Calculations on WO$_3$ [R3c] with optB86b-vdW yield a calculated density of 7.31 g/cm3. As measured, WO3 (monoclinic, P21/c) has a density of 7.2 g/cm³.

With DFT (r2SCAN), we obtain for NaBaN [P4/nmm] a calculated density of 5.05 g/cm3, an energy relative to the most stable decomposition products of 288 meV per atom and an atomisation energy per atom of 2.77 eV/atom.

With DFT (r2SCAN), we obtain for Ti$_3$HgN [Pm-3m] a calculated density of 8.26 g/cm3, an atomisation energy per atom of 4.83 eV/atom and a Fermi-level density of states of 0.587 per eV per atom.

Calculations on Sc$_3$Ga [Pm-3m] with DFT (PBE) yield a calculated density of 4.01 g/cm3, an atomisation energy per atom of 4.07 eV/atom and a Fermi-level density of states of 1.23 per eV per atom.

With DFT (r2SCAN), we obtain for FePd2Te2 [Ibam] a calculated density of 7.91 g/cm3, an energy relative to the most stable decomposition products of 75 meV per atom, an atomisation energy per atom of 3.71 eV/atom and a Fermi-level density of states of 0.43 per eV per atom.

Calculations on Li$_2$CuRe$_3$O$_{12}$ [P-1] with DFT (r2SCAN) yield a calculated density of 2.30 g/cm3, an energy relative to the most stable decomposition products of 33 meV per atom and an atomisation energy per atom of 5.32 eV/atom.

Calculations on CaEuSi$_2$O$_6$ [Fm-3m] with DFT (r2SCAN) yield a calculated density of 5.99 g/cm3, an energy relative to the most stable decomposition products of 246 meV per atom, an atomisation energy per atom of 6.06 eV/atom and a Fermi-level density of states of 0.17 per eV per atom.

Calculations on CaNi$_2$Pt [R-3m] with DFT (PBE) yield a calculated density of 9.12 g/cm3, an energy relative to the most stable decomposition products of 45 meV per atom, an atomisation energy per atom of 4.64 eV/atom and a Fermi-level density of states of 0.81 per eV per atom.

With DFT (r2SCAN), we obtain for K$_2$RuO$_4$ [P-3m1] a calculated density of 3.14 g/cm3 and an atomisation energy per atom of 4.22 eV/atom.

With DFT (r2SCAN), we obtain for spinel CoRh$_2$O$_4$ a calculated density of 7.11 g/cm3 and an atomisation energy per atom of 4.86 eV/atom.

Calculations on MgCoO$_2$ [C2/c] with r²SCAN+U yield a calculated density of 5.04 g/cm3.

With DFT (PBE), we obtain for Y2PdPb [Fm-3m] a calculated density of 8.12 g/cm3, an energy relative to the most stable decomposition products of 105 meV per atom, an atomisation energy per atom of 4.40 eV/atom and a Fermi-level density of states of 0.70 per eV per atom.

Calculations on RbF [Amm2] with r²SCAN+rVV10 yield a calculated density of 4.45 g/cm3, an energy relative to the most stable decomposition products of 39 meV per atom and an atomisation energy per atom of 3.74 eV/atom. As measured, RbF (Fm-3m) has a cohesive energy of 3.71 eV per atom. As measured, RbF (NaCl structure, Fm-3m) has a density of 3.8665 g/cm³.

With r²SCAN+U, we obtain for Mn$_2$FeO$_6$ [P-42$_1$m] a calculated density of 5.10 g/cm3 and an energy relative to the most stable decomposition products of 61 meV per atom.

With r²SCAN+U, we obtain for LiNiOsO$_4$ [Imma] a calculated density of 6.97 g/cm3 and a Fermi-level density of states of 0.116 per eV per atom.

With DFT (r2SCAN), we obtain for Mg6Pb2Si [Immm] a calculated density of 4.40 g/cm3, an energy relative to the most stable decomposition products of 13 meV per atom and an atomisation energy per atom of 2.46 eV/atom.